First-principles data

At the GGA-PBEsol level, SnNb$_{3}$Ti$_{5}$O (C222$_{1}$) shows a shear modulus of 56 GPa and an E-modulus of 150 GPa. According to r²SCAN, WGe (P213) has a shear modulus of 124 GPa and an E-modulus of 315 GPa. According to r²SCAN, SrLa2NiS2 (Cmcm) has a shear modulus of 26 GPa and an E-modulus of 68 GPa. At the r2SCAN+U level, Ta$_{4}$Al$_{4}$NdCa$_{7}$O$_{24}$ (P1) shows a shear modulus of 106 GPa and an E-modulus of 269 GPa. At the r²SCAN level, Pd$_{5}$AcSi (P4/mmm) shows a shear modulus of 40 GPa and an E-modulus of 109 GPa. According to r2SCAN+rVV10, Sc$_{2}$TeSe$_{2}$ (C2) has a shear modulus of 34 GPa and an E-modulus of 83 GPa. At the r2SCAN+rVV10 level, Bi2CoIrSe2 (P21) shows a shear modulus of 62 GPa and an E-modulus of 157 GPa. According to r2SCAN+rVV10, RbNa2Th6Mg8P8N6H (I4/mmm) has a shear modulus of 37 GPa and an E-modulus of 93 GPa. Measurements on GeS2 (amorphous) find a shear modulus of 6.06 GPa (glass, listed for glass transition range) and a Young's modulus of 20 GPa. According to r2SCAN+rVV10, germanium disulfide (GeS$_{2}$) (P4$_{2}$/nmc) has a shear modulus of 14 GPa and an E-modulus of 34 GPa. According to r²SCAN, Zn$_{5}$Rh$_{4}$Nb (Cmmm) has a shear modulus of 73 GPa and an E-modulus of 192 GPa. At the r²SCAN level, Zn$_{15}$Li$_{17}$N$_{16}$ (Cmm2) shows a shear modulus of 87 GPa and an E-modulus of 211 GPa. According to r²SCAN, ScHf6TaGe16 (C2) has a shear modulus of 74 GPa and an E-modulus of 185 GPa. According to r²SCAN, InAlO3 (P63mc) has a shear modulus of 97 GPa and an E-modulus of 253 GPa. At the r2SCAN+rVV10 level, GaZnSbTe (Pmm2) shows a shear modulus of 29 GPa and an E-modulus of 75 GPa. According to r²SCAN, SnPd$_{7}$Si$_{2}$ (I4/mmm) has a shear modulus of 58 GPa and an E-modulus of 157 GPa. At the r²SCAN level, SnSc$_{2}$S$_{4}$ (Cmcm) shows a shear modulus of 33 GPa and an E-modulus of 85 GPa. According to r2SCAN+rVV10, Ag$_{2}$SiS$_{3}$ (C2/m) has a shear modulus of 10 GPa and an E-modulus of 28 GPa. At the r²SCAN level, Ga$_{2}$RuCoLu$_{2}$ (Pmc2$_{1}$) shows a shear modulus of 41 GPa and an E-modulus of 108 GPa. According to r²SCAN, Ir$_{2}$Ru$_{4}$Pt$_{3}$Cu$_{3}$O$_{24}$ (Immm) has a shear modulus of 89 GPa and an E-modulus of 238 GPa. According to r²SCAN, Cd4Al6O13 (R-3) has a shear modulus of 50 GPa and an E-modulus of 132 GPa. At the r²SCAN level, Al$_{3}$InO$_{6}$ (R3) shows a shear modulus of 124 GPa and an E-modulus of 314 GPa. According to r²SCAN, Sr16Bi7PdPtSc7O48 (P-1) has a shear modulus of 76 GPa and an E-modulus of 193 GPa. According to r²SCAN, Rh$_{6}$NbZr (P6$_{3}$/mmc) has a shear modulus of 129 GPa and an E-modulus of 330 GPa. At the r²SCAN level, Ti2FeCo3Si2 (Pn-3m) shows a shear modulus of 113 GPa and an E-modulus of 290 GPa.